transition-state theory on r²SCAN+rVV10 (no better than guessing on published processes) run on clean Ru(0001) compared with amorphous TiO₂ with an OH density of 4.1 nm⁻², initial uptake of bis(ethylcyclopentadienyl)ruthenium after the inhibitor acetylacetone (enol) (100 Pa; a layer with a one-molecule gap in each cell wherever it stays), precursor partial pressure 10 Pa (remark: this method missed its lab check on sticking probabilities; first steps on ideal surfaces, not a film's selectivity; one patch of a glass that a learned potential made; this approach missed its lab check on selectivity; uptake on Ru(0001) may be too high) finished: base-10 logarithm of the uptake rate on Ru(0001) relative to TiO₂ at 150 °C = 24.0